Calculated properties

- Co3Ga2Al (P4/mmm), (110) surface, 6.0 Å film: r2SCAN workfunction 4.88 eV